Simulation summary

With PBEsol on r2SCAN+rVV10 geometries, we obtain for a short-circuited Mo(110)/Hf₀.₅Zr₀.₅O₂(001)/Mo(110) capacitor with a polar Pca2_1 film (film 8 cation planes thick, ordered alloying, bcc Mo at the film's in-plane lattice constant, sharp monodomain, cubic fluorite reference for P, Ti monolayer substituting the top electrode's film-side first plane) (remark: not checked against measurements) an energy difference between the polarities (polarized up minus down) of 0.57 J/m².

Calculations on (0001)-oriented wurtzite Al₀.₆₇Sc₀.₃₃N between short-circuited titanium-terminated TiN(111) electrodes (8 cation planes thick, ordered alloy with zigzag chains of the rarer cation, rock-salt TiN strained to fit the film, single domain, with Ga in place of all the outermost cations at its top interface) with PBEsol with a finer k-mesh on r2SCAN+rVV10 geometries (remark: not checked against measurements; the electrode is strained by up to 5.6%; an interface reacted) yield an energy difference between the polarities (polarized up minus down) of -1.46 J/m².